DFT-HSE06 predicts that cubic Ti3SiC (Pm-3m) has a compression modulus of 182 GPa.

DFT-r2SCAN gives Al5P4Sb (I-4m2) (remark: doubtful) a CBM effective mass of 0.36 m₀.

r2SCAN+D3(BJ)-ATM predicts that monoclinic PdPtSe4 (C2/m) (-1.5% isotropic strain within the (100) plane) has an atomic volume of 20.5 Å³ per atom.

DFT-PBEsol predicts that tetragonal Pd2ScSi2 (I4/mmm) has a C33 of 248.6 GPa, a C44 of 54.76 GPa, a Poisson's ratio (Hill) of 0.365, a longitudinal sound velocity v_l (polycrystalline) of 5.616 km s⁻¹, an isotropic aggregate V_S of 2.590 km s⁻¹ and a Debye characteristic temperature from elastic data of 346.7 K.

PET-OMat-S (machine-learned potential) predicts that orthorhombic W3Mo (Immm) (-1% isotropic strain within the (010) plane) has an atomic volume of 15.9 Å³ per atom.

DFT (LDA) predicts that tetragonal Cd2HgS2Se (I-4m2) has a calculated bandgap of 0.16 eV.

DFT-r2SCAN predicts that tetragonal AlPt5Si (P4/mmm) has a heat of formation of -0.75 eV per atom.

r2SCAN+D3(BJ) gives triclinic As4Se7 (P-1) a D_calc of 4.874 g cm⁻³, an avg. NN distance r_NN of 2.437 Å, an a of 7.854 Å, a b-axis lattice constant of 9.089 Å, a c lattice constant of 9.126 Å and an avg. 1NN shell distance (Se site) of 2.518 Å.